Compound & Symmetry & System & Method & Remark & Result \\
\hline
AgSn(100) & I4/m & d_slab = 10.6 Å & HSE06 & doubtful: it includes the strain energy of another functional's geometry & surface energy γ 0.55 J/m^2 \\
Cr3Ir & Pm-3n & In at the Ir position (In_{Ir}), 1 out of 8 & PBEsol & - & density of electronic states g(E) within roughly 0.4 eV on either side of the Fermi level 1.291 states/eV per atom \\
LiScRhSb & F-43m & - & r2SCAN & - & computed largest energy gap near the Fermi level 0.996 eV; computed highest occupied to lowest unoccupied eigenvalue gap 0.996 eV \\
NiTi2O5 & Cmcm & - & r2SCAN & - & largest single-site spin moment (m_max) 1.653 Bohr magnetons \\
xifengite (Fe5Si3) & - & Al at the Fe position (Al_{Fe}) (15-fold site), 1 out of 20 & PBEsol+DMFT & - & largest long-lived d-shell local moment in the paramagnetic state 1.137 Bohr magnetons; maximum instantaneous local moment of a d shell 2.009 Bohr magnetons \\
CaSc2MoO6 & R3 & neutral antisite Sc on the Mo sublattice (Sc_{Mo}), supercell of 40 atoms & PBEsol & - & total spin moment ms of the cell 5 Bohr magnetons; largest single-site spin moment (m_max) 0.924 Bohr magnetons \\
AuGaS2 & R-3m & - & SevenNet-0 (machine-learned potential) & - & C44 8.83 GPa; Poisson's ratio from the Hill-averaged bulk and shear moduli 0.353 \\
Cr8Co & I4/mmm & neutral missing Cr atom (v_{Cr}) (next to 2 Co and 6 Cr), supercell of 27 atoms & r2SCAN & doubtful: the cells may be in different spin or electronic states, so their differences needn't come from the stated change & density of electronic states g(E) within roughly 0.4 eV on either side of the Fermi level 0.840 states/eV per atom; spin polarization near EF 14.23 %; total spin moment ms of the cell 8.177 Bohr magnetons \\
Sc3Ir2Zn(110) & P4/mmm & d_slab = 6.7 Å & PBEsol & - & surface energy γ 1.71 J/m^2 \\
Co3PtPd2(100) & C2/m & d_slab = 16.4 Å & HSE12s & - & computed E_gap 0.00 eV \\
RuIrCu3Al5 & Cm & - & MACE-MPA-0 (machine-learned potential) & - & cell volume per atom 14.5 Å3/atom \\
Ta2GaC MAX phase & P63/mmc & As substituting for Ga, 1 in 8 & SOGGA11 & doubtful: it includes the strain energy of another functional's geometry & substitution energy E_sub 0.16 eV \\
cubic quadruple perovskite LaMn7O12 & - & - & PBEsol+DMFT & - & largest long-lived d-shell local moment in the paramagnetic state 3.957 Bohr magnetons; maximum instantaneous local moment of a d shell 4.035 Bohr magnetons \\
Ta8Pd(100) & I4/mmm & d_slab = 19.3 Å & HISS & - & density of electronic states g(E) within roughly 0.2 eV on either side of the Fermi level 0.660 states/eV per atom \\
L12 Ni3Sn & Pm-3m & - & BLYP & - & density of electronic states g(E) within roughly 0.4 eV on either side of the Fermi level 0.833 states/eV per atom \\
potassium tribromide(110) & P-1 & d_slab = 10.9 Å & mTASK & - & computed E_gap 2.73 eV \\
Sc2Te(100) & C2/m & d_slab = 22.5 Å & LDA & - & electron work function 3.74 eV \\
EuTiO3Cl & - & (100) film, roughly 9 Å in thickness, outermost O sites occupied by S & PBEsol & - & electron work function 6.45 eV \\
MgCd5S2Se4 & R3 & P at the Se position (P_{Se}) (next to 3 Cd and 1 Mg), 1 out of 8 & vdW-DF2 & - & computed largest energy gap near the Fermi level 0.326 eV; computed highest occupied to lowest unoccupied eigenvalue gap 0.000 eV \\
TiRhAl5 & P4/mmm & - & LDA & - & density of electronic states g(E) within roughly 0.4 eV on either side of the Fermi level 0.406 states/eV per atom \\
Ti2Ta2Ge3Si5 & C2 & As substituting for Si (next to 4 Ge, 5 Si, 3 Ta and 2 Ti), 1 in 10 & PBEsol & - & density of electronic states g(E) within roughly 0.4 eV on either side of the Fermi level 0.357 states/eV per atom \\
ordered Hf0.5Zr0.5O2 & I41md & Bi at the Hf position (Bi_{Hf}), 1 out of 4 & LDA & - & computed largest energy gap near the Fermi level 2.869 eV; computed highest occupied to lowest unoccupied eigenvalue gap 0.114 eV \\
In2AlAs3 & P-3m1 & (10-10) surface, 6.8 Å film & r2SCAN & doubtful: it includes the strain energy of another functional's geometry & surface energy γ 0.41 J/m^2 \\
ZrCuSn(11-20) & P-6m2 & d_slab = 4.4 Å & PBEsol & - & electron work function 4.51 eV \\